{"compound": "m-hafnia", "system": "niobium-nitrogen pair (Nb_Hf–N_O), charge 0, on the O site with 4 Hf at 2.14 to 2.25 Å, atom: Nb with 1 N at 1.94 Å and 6 O at 1.98 to 2.24 Å, part of the defect", "method": "r2SCAN ΔSCF", "remark": "such values missed their lab check, which had only other elements", "Nb 3d core-level binding energy shift relative to substitutional Nb on the Hf site in charge state +1 [eV]": -0.98, "initial-state contribution to the Nb 3d core-level shift relative to substitutional Nb on the Hf site in charge state +1 [eV]": -0.88, "final-state relaxation contribution to the Nb 3d BE shift (reference: Nb on the Hf sublattice at charge +1) [eV]": -0.10}